crystal; space group; case; method; remark; ΔH_f [eV per atom]; experiment
GeSi4C5; I-4m2; -; GGA-PBE; -; -0.13; -
orthorhombic ZrTi2N3; Cmmm; -; GGA-PBEsol; -; -1.89; -
orthorhombic MgNb2O5; Cmcm; -; GGA-PBEsol; -; -2.61; -
In2AsSb; P3m1; -; MACE-MPA-0 (machine-learned potential); -; -0.17; -
orthorhombic MnFe7B4; Cmm2; -; vdW-DF-cx; doubtful: it includes the strain energy of another functional's geometry; -0.39; -
ScNbGe2; Amm2; -; GGA-PBEsol; -; -0.46; -
rhombohedral Al4HfNbC5; R3m; -; MACE-MPA-0 (machine-learned potential); -; -0.35; -
Mo2Ru3Co; Cm; -; GGA-PBE; -; 0.06; -
cubic K2BiNbO6; Fm-3m; -; GGA-PBE; -; -1.79; -
tetragonal RbNaO; P4/nmm; -; SevenNet-l3i5+D3(BJ) (machine-learned potential); -; -0.92; -
Ce2YLuO6; P3m1; -; SevenNet-0 (machine-learned potential); -; -3.43; -
SrHg2SnO5; P3m1; -; revPBE+D3(BJ); doubtful: it includes the strain energy of another functional's geometry; -0.91; -
tetragonal Sr2HfZrO6; P4/mmm; -; r²SCAN; -; -3.58; -
orthorhombic GaB2Sb2P; Amm2; -; DFT-LDA; doubtful: it includes the strain energy of another functional's geometry; 0.49; -
trigonal W3TiS5Se3; P3m1; -; r²SCAN; doubtful: it includes the strain energy of another functional's geometry; -0.89; -
trigonal TaSnS3Se; P3m1; -; r²SCAN+rVV10; doubtful: it includes the strain energy of another functional's geometry; -0.81; -
orthorhombic In3B2AlSb6; C222; -; r²SCAN; -; 0.12; -
orthorhombic TiMo; Cmme; -; PET-MAD-S 1.6 (machine-learned potential); -; -0.04; -
hexagonal WTiS2Se2; P-6m2; -; DFT-LDA; -; -0.97; -
Hf2SSe3; P3m1; -; rev-vdW-DF2; -; -1.44; -
rhombohedral Sn3Ge7; R3m; -; AM05; doubtful: it includes the strain energy of another functional's geometry; 0.05; -
TaMoTe4; -; two-dimensional crystal; GGA-PBE; -; -0.28; -
B3Nb3N8; P-6; -; PET-OMAD-S (machine-learned potential); -; -0.62; -
trigonal YAlBN3; P3m1; -; PET-OMat-S (machine-learned potential); -; -0.74; -
cubic AuInCr4S8; F-43m; in the ferromagnetic phase; GGA-PBEsol; -; -0.64; -
hexagonal MoSSe; P-6m2; -; PBE+D3(BJ); -; -0.84; -
AuSbS2; P3m1; -; MS2; doubtful: it includes the strain energy of another functional's geometry; 0.18; -
trigonal InGa3Te4; P3m1; -; PBE+D3; doubtful: it includes the strain energy of another functional's geometry; -0.34; -
HfTiSi4; Amm2; -; MACE-MPA-0 (machine-learned potential); -; -0.57; -
tetragonal Sr2TiZrO6; I4/m; -; vdW-DF2; doubtful: it includes the strain energy of another functional's geometry; -3.58; -
orthorhombic Pt2GeSi; Pmc21; -; r²SCAN; -; -0.57; -
hexagonal Mn5Si3; P63/mcm; -; PET-OMat-S (machine-learned potential); -; -0.40; formation enthalpy = -48 kcal/mol (D88, 298 K)